DFT results

methylated a-SiO2 slab modeling SiOCH, bearing 2.8 Si-CH3 groups and 1.4 OH groups per nm², reaction Ru(tmm)(CO)3 → Ru(tmm)(CO)2* + CO (Ru(tmm)(CO)3 = tricarbonyl(trimethylenemethane)ruthenium) at a full inhibitor layer of bis(dimethylamino)dimethylsilane (bound by SiMe2(NMe2)2 + H* → SiC4H12N* + C2H7N; 0.7 per nm²), surface cell area 1.45 nm², p = 10 Pa by transition-state theory on rev-vdW-DF2//r²SCAN+rVV10 (remark: not checked against measurements; from a constrained structure, not a true saddle; one patch of a glass that a learned potential made; the constraint may raise the top; the slab may have a lower form; with estimated vibrations) -> log10 of the rate constant of the reaction from the adsorbed state in s⁻¹ (250 °C) -13.8